Computed values

Crystal  Space group  System  Theory  Remark  Theoretical bandgap energy [eV]
NiCaSi2 (001) surface  Cmcm  5.8 Å film  hybrid DFT (HSE06)  -  0.00
GaRu4Ti5 (110) surface  P4/mmm  4.3 Å film  hybrid DFT (HSE06)  -  0.00
Pt4La4Sr (100) surface  I4/m  19.1 Å film  r2SCAN+D3(BJ)  -  0.00
TlSe-type InGaTe2  I4/mcm  -  B3PW91  doubtful  0.73
In2CuSe3Cl (010) surface  Cm  10.2 Å film  TM  -  0.91
In2La6Sb  -  (10-10) film, about 8 Å thick (on the ordered crystal's own axes)  PBEsol+SOC  -  0.00
AgPdV  C2/c  -  PBEsol+DMFT  -  0.00
AlZnIr2 (110) surface  Fm-3m  8.5 Å film  HISS+SOC  -  0.00